Computed values

Q: What does r2SCAN-L give for AlGaRu2Ge (Cmcm, no. 63)?
A: The density ρ is 8.83 g cm⁻³ and the DOS(E_F) is 0.14 per eV per atom.